According to MACE-MPA-0+D3(BJ) (machine-learned potential), MnS2O6F2 in P-3 has an average volume per atom of 15.8 Å^3/atom.
At the r2SCAN+rVV10 level, a Te_As center in Cs2GeAs2 in Ibam (1 out of 12) (remark: doubtful: it includes the strain energy of another functional's geometry) shows an energy of substitution of -0.08 eV.
At the WC level, ZnWN2 in P63mc shows a DOS near EF (about ±0.4 eV) of 0.054 states/eV per atom.
According to PET-OMat-S (machine-learned potential), Ag4Al3(0 0 1) surface in C2/m (film 13.0 angstroms in thickness) has a surface energy of 0.75 J/m².